Compound, System, Functional, Remark, Result
"Ba/W co-substituted Pca2₁ ZrO₂ (Ba on 3.12% of cation sites, W on 3.12% of cation sites)", "σ = 0, Zr₃₀BaWO₆₄ SQS (one configuration), monodomain, direction 1 = longest axis, direction 3 = +P defined from the fluorite structure", DFT (LDA), "not checked against measurements; uncertain, as one strain is very soft", piezoelectric constant d33 -4.8 pm/V; piezoelectric constant d31 -2.8 pm/V; piezoelectric constant d32 -1.7 pm/V; piezoelectric constant d15 -2.3 pm/V; piezoelectric constant d24 10.8 pm/V
polar orthorhombic (Pca21) Hf₀.₅Zr₀.₅O₂ with Se on 6.25% of the anion sites, "σ = 0, Hf₁₆Zr₁₆O₆₀Se₄ SQS (one configuration), monodomain, direction 1 = longest axis, direction 3 = +P defined from the fluorite structure", DFT (LDA), not checked against measurements, "piezoelectric constant d33 -1.0 pm/V; piezoelectric constant d31 3.6 pm/V; piezoelectric constant d32 -9.7 pm/V; piezoelectric constant d15 -2.8 pm/V; piezoelectric constant d24 12.5 pm/V; piezoelectric constant d33,f of a clamped film (along c) -3.86 pm/V"
"Sr/Mo co-substituted Pca2₁ HfO₂ (Sr on 6.25% of cation sites, Mo on 6.25% of cation sites)", "σ = 0, Hf₂₈Sr₂Mo₂O₆₄ SQS (one configuration), monodomain, direction 1 = longest axis, direction 3 = +P defined from the fluorite structure", DFT (LDA), "not checked against measurements; uncertain, as one strain is very soft", piezoelectric constant d33 -3.2 pm/V; piezoelectric constant d31 -3.0 pm/V; piezoelectric constant d32 -1.6 pm/V; piezoelectric constant d15 -1.9 pm/V; piezoelectric constant d24 9.4 pm/V
"polar orthorhombic (Pca21) HfO2 with La on 12.5% of the cation sites and compensating vacancies on 3.12% of the O sites, with the dopants filling adjacent cation planes in turn, normal to the polar phase's b axis", "stress-free, Hf28La4O62 cell, single domain, axis 1 the long one and 3 along the polarization as counted from fluorite", r²SCAN+rVV10, not checked against measurements, "piezoelectric constant d33 -2.8 pm/V; piezoelectric constant d31 -2.1 pm/V; piezoelectric constant d32 -2.8 pm/V; piezoelectric constant d15 -2.3 pm/V; piezoelectric constant d24 4.9 pm/V; piezoelectric constant d33,f of a clamped film (along c) -4.41 pm/V"
Mg-substituted polar orthorhombic Hf₀.₇₅Zr₀.₂₅O₂ with Mg on 3.12% of cation sites and 1.56% of the O sites vacant to compensate it, "σ = 0, Hf₂₃Zr₈MgO₆₃ SQS (one configuration), monodomain, direction 1 = longest axis, direction 3 = +P defined from the fluorite structure", DFT-PBEsol, not checked against measurements, "piezoelectric constant d33 -1.8 pm/V; piezoelectric constant d31 -2.3 pm/V; piezoelectric constant d32 -2.3 pm/V; piezoelectric constant d15 -2.7 pm/V; piezoelectric constant d24 8.2 pm/V; piezoelectric constant d33,f of a clamped film (along c) -3.26 pm/V"
wurtzite GaN with Ca on 25% of the cation sites and Nb on 12.5% of the cation sites, "stress-free, one quasi-random Ga30Ca12Nb6N48 cell, single domain", r²SCAN+rVV10, this method missed its lab check; functionals disagree widely, "piezoelectric constant d33 6.5 pm/V; piezoelectric constant d33,f of a clamped film (along c) 1.75 pm/V"
Pca2₁ HfO₂ with 3.12% Al on cation sites and 1.56% H on anion sites, "σ = 0, Hf₃₁AlO₆₃H SQS (one configuration), monodomain, direction 1 = longest axis, direction 3 = +P defined from the fluorite structure", DFT-HSE06, not checked against measurements, "piezoelectric constant d33 -2.0 pm/V; piezoelectric constant d31 -4.5 pm/V; piezoelectric constant d32 -1.5 pm/V; piezoelectric constant d15 -4.6 pm/V; piezoelectric constant d24 5.3 pm/V; piezoelectric constant d33,f of a clamped film (along c) -3.62 pm/V"
"wz-GaN:Sr,Ti with 25% Sr and 25% Ti as percentages of all cation sites", "zero stress, one Ga₂₄Sr₁₂Ti₁₂N₄₈ special quasirandom structure (SQS), single-domain", r²SCAN+rVV10, this method missed its lab check, "piezoelectric constant d33 9.7 pm/V; piezoelectric constant d31 -3.9 pm/V; piezoelectric constant d15 -4.7 pm/V; piezoelectric constant d33,f of a clamped film (along c) 5.88 pm/V"
wurtzite ZnO with Zr on 4.17% of the cation sites and compensating vacancies on 4.17% of the cation sites, "stress-free, one quasi-random Zn44Zr2O48 cell, single domain", DFT-HSE06, the same calculation in r2SCAN+rVV10 missed its lab check, "piezoelectric constant d33 11.7 pm/V; piezoelectric constant d31 -5.4 pm/V; piezoelectric constant d15 -10.2 pm/V; piezoelectric constant d33,f of a clamped film (along c) 5.29 pm/V"
"La/Mo co-substituted Pca2₁ Hf₀.₅Zr₀.₅O₂ (La on 12.5% of cation sites, Mo on 6.25% of cation sites)", "σ = 0, Hf₁₃Zr₁₃La₄Mo₂O₆₄ SQS (one configuration), monodomain, direction 1 = longest axis, direction 3 = +P defined from the fluorite structure", DFT-PBEsol, "not checked against measurements; uncertain, as one strain is very soft", piezoelectric constant d33 -3.8 pm/V; piezoelectric constant d31 -6.2 pm/V; piezoelectric constant d32 0.1 pm/V; piezoelectric constant d15 -2.9 pm/V; piezoelectric constant d24 11.4 pm/V
"Zn₀.₆₇Mg₀.₃₃O (wurtzite), La content 4.17% of cation sites, compensating cation vacancies 2.08% of cation sites", "zero stress, one Zn₂₉Mg₁₆La₂O₄₈ special quasirandom structure (SQS), single-domain", DFT-HSE06, the same calculation in r2SCAN+rVV10 missed its lab check, "piezoelectric constant d33 15.1 pm/V; piezoelectric constant d31 -6.2 pm/V; piezoelectric constant d15 -8.3 pm/V; piezoelectric constant d33,f of a clamped film (along c) 8.56 pm/V"
wurtzite GaN with Ca on 4.17% of the cation sites and Sn on 4.17% of the cation sites, "stress-free, one quasi-random Ga44Ca2Sn2N48 cell, single domain", r²SCAN+rVV10, this method missed its lab check, "piezoelectric constant d33 3.4 pm/V; piezoelectric constant d31 -1.7 pm/V; piezoelectric constant d15 -3.8 pm/V; piezoelectric constant d33,f of a clamped film (along c) 2.45 pm/V"
polar orthorhombic (Pca21) HfO2 with Tb on 18.8% of the cation sites and compensating vacancies on 4.69% of the O sites, "stress-free, one quasi-random Hf26Tb6O61 cell, single domain, axis 1 the long one and 3 along the polarization as counted from fluorite", r²SCAN+rVV10, not checked against measurements; the polar phase is strongly distorted, "piezoelectric constant d33 -2.1 pm/V; piezoelectric constant d31 1.6 pm/V; piezoelectric constant d32 -1.7 pm/V; piezoelectric constant d15 4.1 pm/V; piezoelectric constant d24 6.2 pm/V; piezoelectric constant d33,f of a clamped film (along c) -2.26 pm/V"
"ZnO:S (wurtzite, 8.33% of anion sites substituted)", "variable-cell relaxation to zero stress, Zn₄₈O₄₄S₄ supercell, single-domain state", DFT-HSE06, the same calculation in r2SCAN+rVV10 missed its lab check, "piezoelectric constant d33 9.4 pm/V; piezoelectric constant d31 -4.6 pm/V; piezoelectric constant d15 -10.0 pm/V; piezoelectric constant d33,f of a clamped film (along c) 5.18 pm/V"
"Al/Mo co-substituted Pca2₁ Hf₀.₅Zr₀.₅O₂ (Al on 12.5% of cation sites, Mo on 6.25% of cation sites)", "σ = 0, Hf₁₃Zr₁₃Al₄Mo₂O₆₄ SQS (one configuration), monodomain, direction 1 = longest axis, direction 3 = +P defined from the fluorite structure", DFT (LDA), "not checked against measurements; uncertain, as one strain is very soft", piezoelectric constant d33 -5.3 pm/V; piezoelectric constant d31 -8.7 pm/V; piezoelectric constant d32 -5.3 pm/V; piezoelectric constant d15 -12.9 pm/V; piezoelectric constant d24 11.1 pm/V
Fe-substituted wurtzite GaN (4.17% cation-site substitution), "zero stress, one Ga₄₆Fe₂N₄₈ special quasirandom structure (SQS), single-domain", DFT-HSE06, the same calculation in r2SCAN+rVV10 missed its lab check, "piezoelectric constant d33 2.6 pm/V; piezoelectric constant d31 -1.4 pm/V; piezoelectric constant d15 -2.9 pm/V; piezoelectric constant d33,f of a clamped film (along c) 1.94 pm/V"
"La/W co-substituted Pca2₁ HfO₂ (La on 6.25% of cation sites, W on 3.12% of cation sites)", "σ = 0, Hf₂₉La₂WO₆₄ SQS (one configuration), monodomain, direction 1 = longest axis, direction 3 = +P defined from the fluorite structure", DFT-HSE06, not checked against measurements, "piezoelectric constant d33 -2.0 pm/V; piezoelectric constant d31 -8.5 pm/V; piezoelectric constant d32 -1.3 pm/V; piezoelectric constant d15 -5.6 pm/V; piezoelectric constant d24 4.7 pm/V; piezoelectric constant d33,f of a clamped film (along c) -4.26 pm/V"
Tm-substituted polar orthorhombic HfO₂ with Tm on 6.25% of cation sites and 1.56% of the O sites vacant to compensate it, "σ = 0, Hf₃₀Tm₂O₆₃ SQS (one configuration), monodomain, direction 1 = longest axis, direction 3 = +P defined from the fluorite structure", r²SCAN+rVV10, not checked against measurements, "piezoelectric constant d33 -2.1 pm/V; piezoelectric constant d31 -2.0 pm/V; piezoelectric constant d32 -2.0 pm/V; piezoelectric constant d15 -2.1 pm/V; piezoelectric constant d24 6.6 pm/V; piezoelectric constant d33,f of a clamped film (along c) -3.33 pm/V"
"Al,Gd-codoped polar orthorhombic (Pca2_1) Hf₀.₅Zr₀.₅O₂ with Al on 3.12% and Gd on 3.12% of the cation sites and compensating vacancies on 1.56% of the O sites", "σ = 0, Hf₁₅Zr₁₅AlGdO₆₃ SQS (one configuration), monodomain, direction 1 = longest axis, direction 3 = +P defined from the fluorite structure", DFT-r2SCAN, not checked against measurements, "piezoelectric constant d33 -1.9 pm/V; piezoelectric constant d31 -4.5 pm/V; piezoelectric constant d32 -2.0 pm/V; piezoelectric constant d15 -3.5 pm/V; piezoelectric constant d24 9.6 pm/V; piezoelectric constant d33,f of a clamped film (along c) -3.67 pm/V"
"Sc/V co-substituted Pca2₁ HfO₂ (Sc on 6.25% of cation sites, V on 6.25% of cation sites)", "σ = 0, Hf₂₈Sc₂V₂O₆₄ SQS (one configuration), monodomain, direction 1 = longest axis, direction 3 = +P defined from the fluorite structure", DFT-r2SCAN, "not checked against measurements; uncertain, as one strain is very soft", piezoelectric constant d33 -2.7 pm/V; piezoelectric constant d31 -11.0 pm/V; piezoelectric constant d32 -2.0 pm/V; piezoelectric constant d15 -11.5 pm/V; piezoelectric constant d24 5.1 pm/V
"Mg/Nb co-substituted Pca2₁ Hf₀.₅Zr₀.₅O₂ (Mg on 6.25% of cation sites, Nb on 12.5% of cation sites)", "σ = 0, Hf₁₃Zr₁₃Nb₄Mg₂O₆₄ SQS (one configuration), monodomain, direction 1 = longest axis, direction 3 = +P defined from the fluorite structure", r²SCAN+rVV10, not checked against measurements, "piezoelectric constant d33 -2.1 pm/V; piezoelectric constant d31 -4.9 pm/V; piezoelectric constant d32 -2.5 pm/V; piezoelectric constant d15 -3.5 pm/V; piezoelectric constant d24 8.3 pm/V; piezoelectric constant d33,f of a clamped film (along c) -4.19 pm/V"
polar orthorhombic (Pca21) ZrO2 with Ca on 6.25% of the cation sites and Mo on 6.25% of the cation sites, "stress-free, one quasi-random Zr28Ca2Mo2O64 cell, single domain, axis 1 the long one and 3 along the polarization as counted from fluorite", DFT (LDA), "not checked against measurements; uncertain, as one strain is very soft", piezoelectric constant d33 -4.1 pm/V; piezoelectric constant d31 -1.9 pm/V; piezoelectric constant d32 -2.9 pm/V; piezoelectric constant d15 -2.2 pm/V; piezoelectric constant d24 11.0 pm/V
"polar orthorhombic (Pca21) ZrO2 with Al on 12.5% of the cation sites and compensating vacancies on 3.12% of the O sites, with the dopants clustered on neighbouring sites", "stress-free, Zr28Al4O62 cell, single domain, axis 1 the long one and 3 along the polarization as counted from fluorite", r²SCAN+rVV10, "not checked against measurements; uncertain, as one strain is very soft", piezoelectric constant d33 -6.8 pm/V; piezoelectric constant d31 -7.0 pm/V; piezoelectric constant d32 -7.3 pm/V; piezoelectric constant d15 -4.2 pm/V; piezoelectric constant d24 4.9 pm/V